Task: estimate the ωB97M-V/C-PCM//B3LYP-D4 result for the breaking of the silicon–silicon bond in SiH2F-SiH3 (a molecular model of silicon) by the F⁻ anion with the NH4⁺ cation in water (extra explicit H2O: 3, etchant: 1 mol/L, preassociated, mechanism: associative) (remark: this method missed its lab check; the change with temperature is unreliable).
Answer: log10(k_Eyring/s⁻¹) per bond at 80 °C with 1 mol/L pre-associated etchant 2.3

Q: What does DFT (r2SCAN) give for the Na_i–Al_Si complex in low quartz (silicon dioxide) (charge state 0)?
A: The Bader effective charge of an individual O atom at a distance of 1.4 Å from the defect center is -1.63 e, the Bader effective charge of an individual O atom at a distance of 1.5 Å from the defect center is -1.64 e, the Bader effective charge of an individual O atom at a distance of 2.6 Å from the defect center is -1.62 e, the Bader effective charge of an individual Si atom at a distance of 2.7 Å from the defect center is 3.25 e, the Bader effective charge of an individual Si atom at a distance of 2.8 Å from the defect center is 3.25 e and the Bader effective charge of an individual O atom at a distance of 2.9 Å from the defect center is -1.63 e.

Task: estimate the r2SCAN+rVV10//rev-vdW-DF2 result for the reaction AlH(CH3)2* → Al(CH3)2* + H* on Al-terminated Al3Ti(110) precovered with 6.4 I per nm² (1.4 nm² cell) (remark: the same calculation in rev-vdW-DF2 missed its lab check on clean surfaces' barriers; the layer has a lower arrangement that the search missed; the barrier may be far too high, as the path may not begin at the reactant's lowest pose; counts from the reactant's rearranged layer; the top may be too high, as its layer is in a higher form than the reactant's; it binds differently on the clean surface).
Answer: coverage-induced shift of the transition-state energy from its clean-surface value, both relative to the gas phase 0.40 eV

Q: What does DFT (r2SCAN) give for cleavage through a sheet of Sb on N sites in the (10-10) plane of AlN in P63mc (wurtzite structure, 1.62 Sb per nm² or 1 per 4 primitive cells of the plane, neutral cell, cut between atomic planes 1.79 Å apart, with Al and N outermost on both sides)?
A: The traction at a rigid opening displacement of 0.25 Å is 33.8 GPa, the traction at a rigid opening displacement of 0.45 Å is 39.2 GPa, the traction at a rigid opening displacement of 0.65 Å is 36.9 GPa, the traction at a rigid opening displacement of 0.9 Å is 29.9 GPa, the traction at a rigid opening displacement of 1.4 Å is 15.8 GPa and the traction at a rigid opening displacement of 2.2 Å is 4.74 GPa.

Q: What does hybrid DFT (HSE06) give for interstitial O near the Al2O3/GaAs(001) interface, the GaAs being Ga-terminated (0.7 Å into the GaAs from interface 2, the lower cation-terminated (001) face of GaAs against Al2O3, bonded to 4 Al at charge 0, bonded to 2 Al at charge -2) (remark: one site in one model; the defect moves or rebonds away from this site; its depth differs with its charge; this method missed its lab check; includes rebonding)?
A: The offset ΔQ of the potential energy minima in the configuration coordinate diagram, 0/-2 is 21.0 amu^½ Å.

Task: estimate the DFT (r2SCAN) result for an O atom (neighbours Ga at 1.85 Å (which has 4 O), Zn at 2.04 Å (4 O), In at 2.11 Å (5 O), Zn at 2.26 Å (4 O); 3.52 Å from the defect) at an O vacancy (charge +2; the missing O was bonded to 1 In, 1 Ga and 1 Zn; nearest metals Ga at 1.8 Å, Zn at 2.1 Å, In at 2.4 Å, Zn at 3.3 Å and In at 3.4 Å) in amorphous oxide with a metal composition of In:Ga:Zn = 5:1:3 (remark: not checked against measurements; a learned potential made the glass; without the cell's charged background, about 0.2 eV higher per unit of positive charge; with the core hole its sign may differ).
Answer: initial-state contribution to the O 1s binding energy shift from the average over O atoms in the defect-free film 0.36 eV and O 1s binding energy shift without final-state effects, relative to the same atom in the absence of the defect 0.34 eV

Q: What does RPBE ΔSCF on r2SCAN+rVV10 geometries give for a C atom (bonded to 3 H and C; 3.7 Å above the adsorbate-free surface's top heavy atom) of intact adsorbed iPrOH on bare NiAl(110) (coverage 1.08 per nm²) (remark: not checked against measurements; the hole is probably overscreened in this small cell)?
A: The core-level C 1s binding-energy shift (relative to C bonded to 3 H and C in gaseous iPrOH, a mean over 2 such atoms, after adding the adsorbate-free surface's work function) is -0.46 eV.

Task: estimate the RPBE at r2SCAN's lattice result for the B_Si–Al_Si complex in 3C-carborundum (3C polytype, charge -1, Cs symmetry, local vibrational mode: the 2nd highest of 2, mainly a stretch of C-B, in a phonon gap) (remark: its lab check passed, but had no case like this).
Answer: ν_harm 689 cm^-1